We ran r²SCAN+rVV10 on a surface Ir atom (bonded to 9 Ir, and to Al of the adsorbate; 1.2 Å below the adsorbate-free surface's top heavy atom) beside reacted AlHMe2 (split into CH3Al (on Ir and O), H (on Ir) and CH3 (on O)) on p(2×2)-O/Ir(111) (0.25 ML, fcc hollow) (coverage 0.98 per nm²) (remark: other products may be lower) and found that its shortest Ir-Ir bond distance is 2.63 angstrom, its maximum bond distance r_max(Ir–Ir) is 2.78 angstrom and its Ir–Al bond length to the adsorbate is 2.50 angstrom.